DFT results

Crystal; Case; Theory; Remark; Result
Pca2_1 ZrO2 (011) slab in vacuum (8 cation layers); polarization along c, 1 NH2⁻ adsorbed on the positive surface and 1 H⁺ on the negative surface per 38 Å² cell; PBEsol on r2SCAN+rVV10 geometries; "not checked against measurements; the bare film is only metastable"; energy change from the bare film (per pair of charges put on the faces, taking up NH3, negative if favorable) -1.808 eV
antipolar o-Hf0.5Zr0.5O2 (001) film (Pbca, freestanding, 6 cation layers thick); 10.0 x 5.2 x 5.1 Å reference cell for hkl, interleaved Hf and Zr planes, top and bottom surfaces each with 2 H2O adsorbed per 53 Å² cell; LDA on r2SCAN+rVV10 geometries; "the same calculation in r2SCAN+rVV10 missed its lab check; the bare film is only metastable"; energy change from the bare film (per H2O taken up, negative if favorable) -2.527 eV